First-principles data

Compound  Symmetry  Case  Functional  Remark  Result
AsIn3NSb  P3m1  Si atom occupying an As lattice site (Si_As), 1 in 4  SevenNet-0 (machine-learned potential)  -  substitution energy 0.9 eV
Ni-Cu-Al compound NiCuAl  I4mm  (110) surface, 10.3 Å film  LDA  doubtful: it includes the strain energy of another functional's geometry  surface energy per unit area 2.0 J m⁻²
Sb2Se2Te  R-3m  -  PBEsol+D3(BJ)  doubtful: it includes the strain energy of another functional's geometry  enthalpy of formation -0.2 eV atom⁻¹
tin lead sulfide (SnPbS2)  P4/mmm  -  PBEsol  doubtful: the cell and its end members may not have kept one structure  energy of mixing ΔE_mix (reference states: PbS and SnS, both in space group Fm-3m) 8.069 meV/atom